Relaxed structures from a DFT study of these cases:
- an O vacancy with added 2 H near the interface of amorphous La2O3 on amorphous SiO2
- an O vacancy near the interface of amorphous La2O3 on amorphous SiO2

They can include metastable forms and reference structures, such as a clean host or a free molecule. Learned potentials proposed many of the starting structures, and made any amorphous part.

A periodic cell (H2La36O123Si35, charge +2), relaxed in r2SCAN:
196
Lattice="11 0 0 0 11 0 0 0 26.0342" pbc="T T T"
Si 1.356 3.922 0.031
La 4.905 10.413 0.121
O 5.707 8.063 0.204
O 0.955 8.248 0.366
La 1.33 0.896 0.502
O 7.406 10.805 0.592
O 9.981 0.401 0.802
La 8.704 3.001 0.769
O 0.104 3.285 0.83
O 2.709 3.357 0.802
La 10.315 6.466 0.914
O 2.996 10.456 1.092
La 2.819 7 1.38
O 6.154 3.255 1.538
O 8.784 4.978 2.174
O 5.37 10.515 2.444
La 7.262 8.943 2.479
O 0.91 6.075 2.57
O 9.527 8.271 2.553
O 8.62 2.032 2.821
O 1.305 0.968 2.915
La 6.492 5.287 2.862
O 4.126 5.698 2.885
La 10.057 0.036 3.285
La 2.719 3.798 3.328
La 6.375 1.481 3.443
O 2.731 8.267 3.377
La 3.103 10.598 3.502
O 6.419 7.46 4.049
O 4.114 2.209 4.059
La 9.657 3.888 4.208
La 0.227 7.564 4.204
O 7.914 10.269 4.327
O 7.014 3.99 4.593
O 1.001 3.625 4.88
O 0.391 9.849 4.862
O 10.095 1.636 5.036
La 4.028 7.127 4.952
O 3.585 4.897 5.573
O 10.04 5.781 5.615
O 6.274 1.348 5.782
La 1.208 1.481 5.827
O 3.009 10.705 5.978
O 1.832 7.34 6.071
La 7.412 8.555 6.086
La 5.316 3.435 6.179
La 8.45 1.015 6.488
La 1.436 5.111 6.75
O 5.254 8.178 6.849
La 1.315 9.407 7.051
O 8.727 3.107 7.578
O 10.59 0.153 7.692
O 1.487 2.786 7.742
La 8.8 5.608 7.73
O 7.381 10.301 7.665
La 4.856 10.579 7.672
O 8.895 7.932 7.777
O 6.257 4.957 8.056
O 4.997 2.033 8.296
O 10.903 5.245 8.59
O 2.787 9.934 8.653
O 2.895 5.421 8.841
La 4.833 6.809 8.998
La 10.554 2.831 9.198
La 9.305 9.821 9.158
La 6.997 2.984 9.258
La 3.159 2.975 9.383
O 5.175 9.139 9.781
O 8.862 1.358 10.032
O 8.581 4.53 10.131
La 1.148 6.114 10.412
O 0.151 8.599 10.533
O 1.133 3.721 10.75
O 2.593 1.246 10.915
La 2.788 9.825 10.867
O 6.116 6.584 11.112
O 3.169 7.309 11.122
O 8.486 9.832 11.428
O 4.158 3.837 11.544
O 6.519 2.447 11.587
La 6.335 8.877 11.655
La 8.026 5.359 12.102
La 8.499 1.151 12.211
Si 5.378 3.209 12.434
O 4.769 10.547 12.422
La 1.977 2.614 12.565
O 10.642 6.261 12.65
La 4.235 6.122 12.736
La 10.266 8.767 12.651
O 10.993 1.461 13.024
O 1.516 9.743 13.109
O 5.993 4.471 13.231
O 8.837 3.377 13.268
O 1.935 5.069 13.273
O 4.603 2.109 13.404
O 8.167 7.607 13.351
Si 4.695 0.498 13.69
Si 0.544 5.647 13.845
O 5.65 7.718 13.918
O 9.472 10.71 14.071
Si 10.581 0.801 14.449
O 3.308 0.262 14.513
Si 2.029 10.251 14.529
O 6.059 0.305 14.598
Si 7.116 7.74 14.575
Si 9.451 3.505 14.735
O 10.719 4.545 14.741
O 0.906 6.887 14.919
O 0.855 0.142 15.273
O 9.98 2.073 15.336
O 3.474 6.382 15.418
O 2.504 8.952 15.408
O 7.36 9.122 15.424
O 8.264 4.048 15.741
O 7.418 6.564 15.676
Si 2.188 7.417 15.727
Si 6.634 10.472 15.858
O 5.6 4.761 16.176
Si 7.225 5.125 16.33
Si 4.263 5.537 16.578
O 7.664 0.408 16.724
O 5.37 10.142 16.839
O 3.114 4.48 17.157
O 2.074 7.372 17.361
O 0.951 2.953 17.682
O 4.544 6.566 17.797
Si 7.995 1.235 18.039
O 9.618 1.661 18.029
O 7.495 5.146 17.953
O 7.152 2.58 18.182
Si 2.417 3.522 18.174
Si 3.328 7.48 18.379
Si 5.189 9.856 18.403
Si 10.958 2.126 18.592
O 3.306 2.308 18.643
O 3.883 8.948 18.666
Si 7.009 3.996 18.981
O 6.562 9.204 18.995
O 4.895 0.263 19.176
H 5.591 4.174 19.302
O 7.907 0.404 19.398
O 1.819 4.402 19.592
Si 3.807 1.246 19.789
O 2.825 6.827 19.756
Si 7.604 9.94 20.004
O 0.454 2.052 20.093
H 1.205 3.818 20.09
O 9.05 9.228 20.213
O 2.481 0.438 20.267
O 7.88 3.933 20.356
Si 2.561 5.596 20.694
O 4.412 2.148 20.968
Si 1.192 0.873 21.146
O 3.861 4.777 21.068
O 0.069 10.756 21.145
O 0.28 8.159 21.233
Si 10.219 9.374 21.342
O 6.805 10.132 21.375
O 1.474 5.922 21.817
Si 4.475 3.496 21.864
Si 7.581 3.755 21.956
O 5.977 3.852 22.213
O 2.817 8.075 22.222
Si 1.287 7.504 22.33
O 1.681 1.597 22.47
O 8.082 2.295 22.455
O 8.25 4.953 22.767
O 9.506 9.451 22.761
Si 6.27 10.104 22.876
O 4.71 9.701 22.998
O 3.579 3.31 23.179
Si 3.849 8.39 23.434
O 6.351 0.575 23.533
O 7.131 9.052 23.738
Si 2.501 2.201 23.791
O 4.879 7.202 23.754
O 0.78 7.802 23.807
Si 7.57 1.626 23.868
O 8.951 7.135 23.909
Si 8.709 8.707 23.946
Si 8.316 5.667 24.232
O 8.783 0.797 24.555
O 1.388 3.032 24.616
O 0.96 10.384 24.703
O 3.382 1.307 24.776
O 3.03 8.701 24.801
O 7.006 2.733 24.857
O 6.834 5.919 24.872
Si 1.332 8.882 24.987
Si 5.508 6.804 25.237
O 9.216 4.934 25.297
O 9.163 9.271 25.383
La 4.893 3.481 25.781
O 1.36 5.496 25.882
O 4.513 5.752 25.937
Si 8.836 10.807 25.893

A periodic cell (H2La36O123Si35, charge +1, net moment 1 μB), relaxed in r2SCAN:
196
Lattice="11 0 0 0 11 0 0 0 26.0342" pbc="T T T"
O 4.593 5.759 0.03
La 4.897 10.412 0.04
Si 1.389 3.868 0.107
O 5.78 8.075 0.256
O 0.961 8.159 0.354
La 1.37 0.828 0.492
O 7.439 10.845 0.623
La 8.75 2.976 0.694
O 10.018 0.393 0.806
O 0.131 3.292 0.949
O 2.753 3.337 0.889
La 10.34 6.42 0.864
O 3.03 10.407 1.112
La 2.816 6.961 1.39
O 6.098 3.216 1.546
O 8.756 4.998 2.129
La 7.26 8.918 2.401
O 5.403 10.511 2.405
O 0.887 6.009 2.602
O 9.536 8.32 2.59
O 8.684 2.04 2.764
La 6.487 5.237 2.834
O 4.108 5.655 2.95
O 1.376 0.913 3.009
La 10.074 0.001 3.278
La 6.475 1.456 3.289
La 2.776 3.752 3.373
O 2.707 8.241 3.4
La 3.187 10.555 3.511
O 6.412 7.449 4.019
La 9.754 3.903 4.093
O 4.243 2.147 4.235
La 0.208 7.541 4.21
O 7.891 10.369 4.266
O 7.049 3.868 4.561
O 1.06 3.589 4.871
O 10.063 1.666 5.014
La 4.023 7.128 4.971
O 0.244 9.797 4.973
O 5.913 1.155 5.642
O 3.623 4.872 5.609
O 10.066 5.741 5.592
La 1.159 1.425 5.862
La 7.389 8.637 6.026
O 2.906 10.64 5.964
O 1.831 7.333 6.111
La 5.372 3.517 6.217
La 8.411 1.111 6.431
La 1.442 5.083 6.773
O 5.234 8.252 6.807
La 1.235 9.356 7.102
O 10.447 0.302 7.641
O 8.628 3.125 7.575
O 7.347 10.415 7.576
La 4.775 10.586 7.645
La 8.797 5.652 7.722
O 8.859 7.995 7.709
O 1.462 2.773 7.754
O 6.266 5.031 8.011
O 5.037 2.095 8.249
O 10.896 5.259 8.577
O 2.69 10.077 8.653
O 2.892 5.399 8.839
La 4.816 6.829 9.038
La 9.245 9.892 9.144
La 10.517 2.846 9.207
La 6.982 3.045 9.325
La 3.14 2.947 9.402
O 5.117 9.178 9.755
O 8.818 1.417 10.057
O 8.564 4.604 10.117
La 1.163 6.094 10.441
O 0.098 8.663 10.441
O 1.118 3.702 10.728
La 2.814 9.872 10.88
O 2.613 1.269 10.958
O 6.11 6.625 11.078
O 3.169 7.316 11.084
O 8.457 9.867 11.38
O 4.133 3.86 11.528
O 6.477 2.446 11.599
La 6.33 8.91 11.663
La 8.026 5.423 12.133
La 8.459 1.18 12.263
Si 5.345 3.237 12.433
O 4.839 10.619 12.414
La 1.955 2.644 12.612
O 10.618 6.311 12.627
La 10.266 8.81 12.612
La 4.223 6.162 12.779
O 10.976 1.478 12.98
O 1.547 9.726 13.062
O 8.811 3.419 13.224
O 5.979 4.518 13.18
O 1.915 5.14 13.151
O 8.155 7.68 13.329
O 4.573 2.154 13.419
Si 4.73 0.54 13.713
Si 0.54 5.682 13.812
O 5.655 7.773 13.869
O 9.484 10.709 14.008
Si 10.578 0.814 14.422
O 3.331 0.235 14.482
Si 2.041 10.236 14.502
O 6.102 0.397 14.612
O 10.754 4.512 14.637
Si 7.109 7.811 14.576
Si 9.438 3.532 14.701
O 0.907 6.881 14.904
O 0.863 0.148 15.19
O 9.917 2.075 15.261
O 3.474 6.38 15.387
O 2.484 8.933 15.376
O 7.336 9.198 15.397
O 8.284 4.152 15.678
O 7.41 6.627 15.651
Si 2.191 7.398 15.743
Si 6.697 10.58 15.902
O 5.612 4.793 16.07
Si 7.206 5.178 16.312
Si 4.21 5.43 16.544
O 7.797 0.446 16.72
O 3.118 4.293 16.919
O 5.434 10.295 16.879
O 2.076 7.346 17.361
O 1.006 2.852 17.733
O 4.473 6.413 17.804
O 7.438 5.181 17.928
Si 8.193 1.268 18.059
O 9.77 1.589 18.133
O 7.297 2.606 18.139
Si 2.41 3.521 18.156
Si 3.342 7.431 18.391
Si 5.2 9.901 18.422
O 3.945 8.905 18.515
O 3.441 2.372 18.621
Si 10.778 2.666 18.8
Si 6.977 3.98 18.93
H 10.089 3.939 19.01
O 6.567 9.218 19.012
H 5.534 4.076 19.162
O 4.845 0.229 19.279
O 7.86 0.436 19.401
O 2.003 4.536 19.368
Si 3.771 1.308 19.788
O 2.896 6.934 19.838
Si 7.613 9.975 20.002
O 0.383 2.186 20.244
O 9.057 9.268 20.244
O 2.434 0.539 20.273
O 7.716 3.997 20.384
Si 2.511 5.533 20.533
O 4.392 2.165 21.023
Si 1.118 1.021 21.1
O 3.821 4.825 21.152
O 0.329 8.227 21.224
O 0.06 10.822 21.215
Si 10.261 9.435 21.338
O 6.811 10.125 21.395
O 1.462 5.936 21.713
Si 4.404 3.527 21.888
Si 7.483 3.787 21.969
O 5.904 3.858 22.348
Si 1.33 7.479 22.258
O 2.866 8.064 22.262
O 1.669 1.543 22.54
O 8.026 2.331 22.473
O 8.189 4.976 22.787
O 9.548 9.416 22.781
Si 6.303 10.066 22.891
O 4.752 9.663 23.12
O 3.549 3.303 23.253
Si 3.88 8.331 23.471
O 6.389 0.521 23.6
O 7.168 8.999 23.742
Si 2.485 2.158 23.799
O 4.921 7.156 23.834
O 0.829 7.749 23.773
Si 7.568 1.627 23.869
O 9.004 7.114 24.021
Si 8.751 8.69 23.952
Si 8.341 5.645 24.248
O 8.812 0.847 24.583
O 1.392 2.939 24.736
O 3.391 1.286 24.822
O 0.989 10.315 24.775
O 6.999 2.701 24.902
O 3.059 8.628 24.855
O 6.894 5.897 24.981
Si 1.353 8.795 24.967
O 9.271 4.868 25.269
Si 5.57 6.799 25.307
O 9.164 9.286 25.399
La 4.886 3.483 25.694
O 1.406 5.442 25.929
Si 8.86 10.822 25.892

A periodic cell (H2La36O123Si35, charge +1, net moment 1 μB), relaxed in r2SCAN:
196
Lattice="11 0 0 0 11 0 0 0 26.0342" pbc="T T T"
O 4.593 5.779 0.033
La 4.91 10.423 0.03
Si 1.402 3.877 0.108
O 5.811 8.082 0.25
O 0.992 8.17 0.361
La 1.377 0.833 0.473
O 7.44 10.885 0.616
La 8.757 2.976 0.697
O 10.017 0.431 0.789
O 0.146 3.291 0.947
O 2.768 3.349 0.886
La 10.351 6.428 0.862
O 3.043 10.425 1.099
La 2.826 6.962 1.399
O 6.107 3.23 1.542
O 8.769 5.007 2.133
La 7.269 8.928 2.393
O 5.411 10.516 2.396
O 0.896 6.014 2.607
O 9.547 8.329 2.583
O 8.687 2.048 2.771
La 6.496 5.247 2.833
O 1.377 0.914 2.993
O 4.116 5.657 2.959
La 10.082 0.012 3.268
La 6.476 1.463 3.282
La 2.777 3.757 3.37
O 2.714 8.251 3.401
La 3.191 10.564 3.503
O 6.419 7.463 4.011
La 9.758 3.909 4.095
O 4.241 2.151 4.23
La 0.209 7.548 4.208
O 7.895 10.379 4.259
O 7.047 3.877 4.56
O 1.063 3.592 4.872
O 10.071 1.668 5.012
La 4.023 7.132 4.975
O 0.245 9.805 4.967
O 5.911 1.156 5.636
O 3.619 4.876 5.615
O 10.067 5.746 5.594
La 1.162 1.431 5.864
La 7.383 8.648 6.019
O 2.906 10.644 5.96
O 1.83 7.339 6.111
La 5.367 3.518 6.213
La 8.412 1.115 6.422
La 1.437 5.089 6.775
O 5.23 8.257 6.803
La 1.228 9.363 7.097
O 10.439 0.3 7.635
O 8.62 3.129 7.569
O 7.34 10.424 7.573
La 4.766 10.589 7.644
La 8.79 5.657 7.719
O 8.849 7.999 7.701
O 1.451 2.778 7.758
O 6.258 5.032 8.01
O 5.023 2.098 8.247
O 10.886 5.264 8.578
O 2.674 10.095 8.651
O 2.88 5.401 8.845
La 4.803 6.825 9.04
La 9.231 9.894 9.137
La 10.506 2.855 9.208
La 6.971 3.049 9.317
La 3.128 2.946 9.408
O 5.097 9.174 9.75
O 8.808 1.419 10.052
O 8.554 4.605 10.115
La 1.151 6.098 10.45
O 0.08 8.659 10.437
O 1.102 3.708 10.736
La 2.786 9.873 10.878
O 2.594 1.272 10.963
O 6.09 6.619 11.08
O 3.153 7.319 11.093
O 8.43 9.868 11.371
O 4.114 3.864 11.533
O 6.462 2.458 11.595
La 6.304 8.908 11.659
La 8.004 5.415 12.134
La 8.441 1.183 12.251
Si 5.327 3.238 12.435
O 4.803 10.612 12.412
La 1.94 2.649 12.619
La 10.234 8.805 12.604
O 10.623 6.324 12.658
La 4.204 6.163 12.794
O 10.968 1.47 12.983
O 1.505 9.715 13.057
O 8.804 3.418 13.22
O 5.957 4.515 13.192
O 1.914 5.144 13.169
O 8.127 7.659 13.315
O 4.556 2.15 13.415
Si 4.685 0.534 13.71
Si 0.542 5.684 13.838
O 5.628 7.784 13.866
O 9.451 10.71 13.993
Si 10.55 0.804 14.415
O 3.269 0.252 14.458
Si 2.006 10.22 14.494
O 6.03 0.37 14.635
O 10.755 4.497 14.638
Si 7.086 7.804 14.566
Si 9.428 3.532 14.698
O 0.916 6.856 14.957
O 0.818 0.115 15.199
O 9.89 2.067 15.255
O 2.493 8.919 15.347
O 3.475 6.348 15.442
O 7.345 9.199 15.363
O 7.366 6.627 15.648
O 8.277 4.171 15.666
Si 2.209 7.394 15.772
Si 6.649 10.541 15.901
O 5.614 4.774 16.127
Si 7.199 5.181 16.332
Si 4.219 5.413 16.611
O 7.703 0.451 16.723
O 5.412 10.155 16.877
O 3.152 4.269 17.029
O 2.112 7.41 17.39
O 1.101 2.699 17.62
O 9.96 1.165 17.924
O 7.493 5.221 17.934
O 4.489 6.42 17.851
Si 8.357 1.178 18.011
H 1.238 0.202 18.144
O 7.804 2.68 18.152
Si 2.392 3.467 18.215
Si 0.463 1.418 18.412
Si 3.357 7.429 18.45
Si 5.26 9.857 18.453
O 4.003 8.878 18.674
O 3.413 2.345 18.79
Si 8.191 4.083 18.87
H 9.643 4.283 18.926
O 6.656 9.211 19.016
O 4.98 0.251 19.232
O 7.96 0.434 19.388
O 1.871 4.473 19.385
O 2.834 6.864 19.845
Si 3.921 1.266 19.881
O 0.574 1.783 20.02
Si 7.697 9.981 20.004
O 9.141 9.272 20.251
O 7.617 4.076 20.394
O 2.713 0.381 20.495
Si 2.482 5.446 20.524
O 3.838 4.721 21.02
Si 1.291 0.839 21.142
O 4.603 2.132 21.076
O 0.292 8.036 21.258
O 0.281 10.611 21.329
Si 10.324 9.325 21.378
O 6.89 10.145 21.394
O 1.527 5.829 21.789
Si 4.464 3.526 21.882
Si 7.474 3.84 21.976
Si 1.357 7.381 22.294
O 2.872 8.02 22.26
O 5.912 3.965 22.413
O 1.667 1.575 22.537
O 7.992 2.364 22.457
O 8.231 5.001 22.795
O 9.569 9.366 22.796
Si 6.325 10.069 22.871
O 4.773 9.647 23.049
O 3.559 3.322 23.221
Si 3.901 8.327 23.447
O 6.388 0.522 23.588
O 7.176 9.005 23.744
Si 2.502 2.184 23.789
O 4.945 7.16 23.831
O 0.864 7.708 23.802
Si 7.561 1.639 23.852
Si 8.753 8.689 23.981
O 9.008 7.118 24.101
Si 8.35 5.639 24.272
O 8.812 0.854 24.553
O 1.412 2.962 24.73
O 3.409 1.307 24.807
O 3.09 8.651 24.835
O 1 10.305 24.763
O 7.001 2.699 24.904
O 6.892 5.871 24.992
Si 1.383 8.79 24.966
O 9.282 4.855 25.284
Si 5.583 6.804 25.308
O 9.162 9.31 25.415
La 4.901 3.504 25.684
O 1.412 5.452 25.935
Si 8.858 10.852 25.88

A periodic cell (H2La36O123Si35, charge +1, net moment 1 μB), relaxed in r2SCAN:
196
Lattice="11 0 0 0 11 0 0 0 26.0342" pbc="T T T"
Si 1.355 3.904 0.027
La 4.886 10.428 0.082
O 5.703 8.076 0.2
O 0.93 8.211 0.338
La 1.322 0.877 0.477
O 7.39 10.832 0.572
O 9.963 0.412 0.794
La 8.69 2.985 0.753
O 0.094 3.272 0.819
O 2.704 3.36 0.822
La 10.306 6.443 0.895
O 2.987 10.431 1.084
La 2.802 7.008 1.368
O 6.136 3.261 1.536
O 8.78 4.969 2.168
O 5.367 10.528 2.431
La 7.252 8.958 2.452
O 0.899 6.07 2.566
O 9.516 8.271 2.55
O 8.611 2.031 2.821
La 6.486 5.294 2.836
O 1.293 0.945 2.908
O 4.119 5.71 2.885
La 10.052 0.033 3.273
La 2.725 3.806 3.322
La 6.363 1.492 3.428
O 2.711 8.267 3.374
La 3.11 10.598 3.48
O 6.412 7.472 4.025
O 4.095 2.197 4.059
La 9.655 3.889 4.194
La 0.217 7.562 4.198
O 7.907 10.27 4.319
O 7.004 4.007 4.578
O 1.005 3.626 4.872
La 4.025 7.134 4.94
O 0.36 9.84 4.88
O 10.103 1.637 5.023
O 3.594 4.903 5.571
O 10.034 5.778 5.607
O 6.282 1.363 5.772
La 1.216 1.477 5.807
O 3.015 10.681 5.958
O 1.831 7.338 6.073
La 7.424 8.544 6.064
La 5.33 3.449 6.181
La 8.456 1.009 6.47
La 1.448 5.103 6.748
O 5.266 8.174 6.833
La 1.327 9.409 7.051
O 8.738 3.096 7.569
O 7.394 10.295 7.644
O 10.602 0.163 7.69
O 1.5 2.773 7.728
La 8.812 5.6 7.735
La 4.869 10.573 7.653
O 8.898 7.924 7.77
O 6.276 4.948 8.044
O 5.014 2.023 8.29
O 10.921 5.235 8.588
O 2.797 9.982 8.646
O 2.915 5.396 8.828
La 4.85 6.793 8.995
La 9.325 9.816 9.145
La 10.565 2.814 9.191
La 7.015 2.966 9.26
La 3.168 2.945 9.381
O 5.184 9.134 9.761
O 8.869 1.353 10.03
O 8.594 4.522 10.117
La 1.183 6.094 10.413
O 0.177 8.583 10.502
O 1.15 3.696 10.741
O 2.625 1.234 10.932
La 2.846 9.823 10.862
O 6.147 6.575 11.083
O 3.21 7.289 11.087
O 8.523 9.823 11.406
O 4.176 3.82 11.527
O 6.531 2.419 11.579
La 6.379 8.867 11.63
La 8.053 5.353 12.098
La 8.518 1.134 12.223
Si 5.393 3.191 12.419
O 4.85 10.559 12.395
La 1.994 2.608 12.575
O 10.681 6.26 12.646
La 10.312 8.758 12.634
La 4.271 6.12 12.73
O 0.015 1.438 12.987
O 1.602 9.675 13.1
O 8.869 3.371 13.23
O 6.018 4.461 13.196
O 1.985 5.086 13.215
O 8.202 7.604 13.313
O 4.617 2.098 13.4
Si 4.767 0.486 13.685
Si 0.596 5.631 13.826
O 5.691 7.733 13.871
O 9.531 10.672 14.039
Si 10.624 0.78 14.427
O 3.402 0.178 14.514
Si 7.155 7.756 14.544
Si 2.091 10.205 14.526
O 6.16 0.337 14.56
Si 9.494 3.488 14.699
O 10.802 4.478 14.674
O 0.948 6.834 14.936
O 0.923 0.139 15.207
O 9.979 2.042 15.286
O 3.529 6.365 15.406
O 2.502 8.913 15.448
O 7.413 9.14 15.371
O 7.445 6.585 15.645
O 8.335 4.101 15.685
Si 2.227 7.366 15.754
Si 6.738 10.511 15.838
O 5.664 4.74 16.097
Si 7.268 5.139 16.297
Si 4.288 5.433 16.536
O 7.794 0.398 16.698
O 5.459 10.196 16.795
O 3.171 4.303 16.962
O 2.119 7.264 17.388
O 1.007 2.848 17.68
O 4.549 6.399 17.812
O 7.514 5.173 17.917
Si 8.191 1.221 18.02
O 9.799 1.471 18.1
O 7.378 2.605 18.093
Si 2.423 3.465 18.084
Si 5.226 9.872 18.346
Si 3.406 7.408 18.379
O 3.96 8.893 18.51
O 3.401 2.437 18.773
Si 10.79 2.536 18.769
Si 7.083 3.968 18.917
O 6.577 9.208 18.978
O 4.856 0.247 19.125
H 0.855 4.822 19.144
H 5.645 4.046 19.19
O 1.804 4.638 19.307
O 7.839 0.439 19.382
Si 3.811 1.239 19.808
O 2.991 6.887 19.84
Si 7.6 9.975 19.986
O 0.483 2.116 20.181
O 9.052 9.279 20.206
O 2.485 0.444 20.263
O 7.875 3.979 20.341
Si 2.537 5.571 20.599
O 4.501 2.018 21.045
O 3.708 4.571 20.951
Si 1.179 0.948 21.102
O 0.278 8.184 21.197
O 0.087 10.784 21.197
Si 10.234 9.422 21.324
O 6.785 10.13 21.361
O 1.471 5.949 21.73
Si 4.457 3.427 21.834
Si 7.538 3.796 21.923
O 5.93 3.937 22.147
O 2.814 8.105 22.219
Si 1.29 7.519 22.274
O 8.014 2.331 22.44
O 1.735 1.536 22.495
O 9.508 9.426 22.748
O 8.211 4.976 22.767
Si 6.268 10.101 22.864
O 4.71 9.707 23.035
O 3.624 3.277 23.203
Si 3.839 8.391 23.432
O 6.355 0.562 23.544
O 7.128 9.036 23.717
Si 2.522 2.168 23.781
O 4.867 7.199 23.756
O 0.782 7.785 23.767
Si 7.545 1.648 23.853
Si 8.708 8.706 23.933
O 8.95 7.131 23.965
Si 8.295 5.662 24.237
O 8.776 0.845 24.55
O 1.416 3.008 24.626
O 0.941 10.36 24.718
O 3.394 1.298 24.812
O 3.016 8.685 24.805
O 6.971 2.74 24.855
O 6.819 5.917 24.893
Si 1.315 8.852 24.961
Si 5.497 6.813 25.239
O 9.192 4.907 25.294
O 9.145 9.299 25.366
La 4.871 3.492 25.76
O 1.352 5.48 25.88
Si 8.821 10.831 25.87
O 4.501 5.769 25.952

A periodic cell (H2La36O123Si35, charge +4), relaxed in r2SCAN:
196
Lattice="11 0 0 0 11 0 0 0 26.0342" pbc="T T T"
Si 1.371 3.873 0.027
La 4.912 10.409 0.079
O 5.638 8.068 0.238
O 0.919 8.209 0.293
La 1.322 0.804 0.456
O 0.111 3.149 0.748
O 7.4 10.761 0.662
La 8.735 2.958 0.793
O 9.989 0.273 0.865
O 2.709 3.342 0.851
La 10.32 6.463 0.877
O 3.011 10.368 1.117
La 2.792 7.097 1.367
O 6.08 3.277 1.64
O 8.839 4.947 2.209
La 7.275 8.99 2.515
O 5.388 10.567 2.5
O 0.923 6.127 2.575
O 9.559 8.353 2.659
O 1.297 0.858 2.949
O 8.622 1.993 2.884
La 6.543 5.318 2.851
O 4.178 5.788 2.913
La 10.089 0.004 3.313
La 2.801 3.906 3.296
O 2.706 8.307 3.437
La 6.373 1.54 3.455
La 3.168 10.596 3.455
O 6.485 7.464 4.074
O 4.009 2.215 4.208
La 9.697 3.909 4.222
La 0.252 7.568 4.231
O 7.953 10.274 4.429
O 6.998 3.964 4.593
O 1.063 3.732 4.825
La 4.107 7.186 4.945
O 10.219 1.674 5.055
O 0.365 9.825 5.102
O 3.655 5 5.634
La 1.387 1.565 5.674
O 10.052 5.811 5.653
O 6.278 1.292 5.861
La 7.581 8.475 6.082
O 3.075 10.707 6.116
La 5.339 3.489 6.195
O 1.879 7.41 6.166
La 8.546 0.991 6.428
La 1.481 5.146 6.75
O 5.45 8.142 6.842
La 1.425 9.45 7.077
La 5.104 10.762 7.417
O 8.798 3.065 7.6
O 1.651 2.792 7.656
O 7.481 10.317 7.68
La 8.873 5.603 7.797
O 10.729 0.251 7.854
O 8.998 7.929 7.902
O 6.206 4.935 8.061
O 5.061 2.008 8.306
O 10.964 5.173 8.606
O 3.474 9.183 8.788
O 2.936 5.404 8.89
La 4.817 6.772 8.865
La 10.693 2.641 9.085
La 9.381 9.864 9.211
La 7.082 2.968 9.26
La 3.239 2.972 9.371
O 4.697 9.369 9.606
O 8.927 1.375 10.083
O 8.502 4.647 10.113
La 1.168 5.994 10.453
O 0.282 8.88 10.621
O 1.187 3.663 10.713
O 2.5 1.161 10.795
O 6.071 6.745 11.035
La 2.582 9.812 11.025
O 3.088 7.34 11.257
O 8.423 9.838 11.441
O 6.513 2.421 11.559
O 4.121 3.785 11.586
La 6.304 8.893 11.704
La 8.006 5.452 12.072
La 8.5 1.167 12.238
Si 5.396 3.193 12.431
La 2.006 2.577 12.54
O 4.782 10.549 12.462
O 10.579 6.307 12.623
La 10.264 8.818 12.73
La 4.177 6.12 12.771
O 10.971 1.565 13.055
O 6.015 4.503 13.146
O 8.797 3.442 13.218
O 1.822 5.034 13.24
O 1.534 9.844 13.197
O 8.104 7.745 13.31
O 4.679 2.091 13.444
Si 4.793 0.482 13.762
Si 0.476 5.694 13.834
O 5.627 7.782 13.859
O 9.552 10.723 14.091
Si 10.617 0.86 14.478
O 3.429 0.229 14.613
O 6.22 0.282 14.59
Si 7.075 7.767 14.566
Si 2.074 10.325 14.63
Si 9.444 3.518 14.656
O 10.572 4.669 14.766
O 0.869 6.957 14.851
O 0.928 0.303 15.291
O 9.927 2.121 15.332
O 3.437 6.474 15.336
O 7.402 6.43 15.473
O 2.412 9.005 15.51
O 7.306 9.047 15.55
O 8.084 3.868 15.712
Si 2.128 7.447 15.742
Si 6.798 10.528 15.93
O 5.46 4.739 16.008
Si 7.025 5.109 16.275
Si 4.07 5.434 16.455
H 8.169 3.197 16.553
O 8.005 0.354 16.671
O 2.872 4.365 16.724
O 5.539 10.463 16.95
O 2.022 7.278 17.354
O 8.359 2.715 17.842
O 0.99 2.753 17.815
O 7.417 5.055 17.843
O 4.388 6.27 17.795
Si 8.604 1.101 17.974
Si 2.347 3.632 18.053
O 10.23 0.866 18.222
O 3.995 8.808 18.317
O 3.49 2.522 18.389
Si 3.315 7.369 18.351
Si 5.126 9.932 18.408
Si 8.774 4.323 18.527
Si 0.372 1.76 18.891
O 4.407 0.147 19.226
O 6.466 9.395 19.157
O 7.858 0.603 19.313
O 1.958 4.576 19.301
Si 3.521 1.414 19.544
O 1.821 0.991 19.739
O 2.897 6.951 19.826
Si 7.568 10.187 20.053
O 8.997 9.439 20.254
O 10.96 2.24 20.421
O 8.329 3.649 20.493
Si 2.462 5.556 20.506
H 9.217 3.26 20.626
O 3.985 2.102 20.901
O 3.731 4.788 21.129
O 0.237 8.235 21.174
Si 0.884 1.139 21.267
Si 10.179 9.43 21.381
O 0.049 10.81 21.352
O 6.841 10.474 21.457
Si 4.376 3.452 21.723
O 5.961 3.638 21.7
O 1.386 5.951 21.653
Si 7.537 3.604 21.972
Si 1.252 7.492 22.216
O 2.776 8.096 22.191
O 1.79 1.569 22.479
O 8.001 2.185 22.59
O 9.474 9.376 22.807
O 7.98 4.848 22.864
O 4.682 9.698 22.938
Si 6.229 10.143 22.893
O 3.793 3.194 23.213
Si 3.814 8.387 23.382
O 0.749 7.761 23.725
O 7.072 9.014 23.677
O 6.276 0.507 23.776
Si 2.614 2.179 23.797
O 4.857 7.218 23.764
O 8.819 7.054 23.931
Si 8.631 8.637 23.945
Si 7.509 1.565 24.015
Si 8.181 5.601 24.293
O 1.511 3.061 24.586
O 8.769 0.776 24.666
O 0.898 10.349 24.69
O 3.388 1.251 24.843
O 2.994 8.707 24.758
Si 1.29 8.833 24.895
O 6.975 2.707 24.981
O 6.724 5.856 25.004
O 9.13 4.893 25.34
Si 5.416 6.815 25.262
O 9.069 9.186 25.405
La 4.872 3.535 25.805
O 1.306 5.453 25.948
Si 8.826 10.724 25.947
O 4.377 5.792 25.95
